DFT results

Calculations on the reaction Rh(C2H4)2(acac)* → Rh(CH3C(O)CHC(CH2)O)(C2H4)2* + H* on Rh(211) precovered with 1.7 acac per nm² (1.78 nm² cell, acac: acetylacetonate) with rev-vdW-DF2 (remark: this method missed its lab check on clean surfaces' barriers; any barrier to entering the layer is left out) yield an E_a,app (from the gas-phase reactant) of -0.78 eV.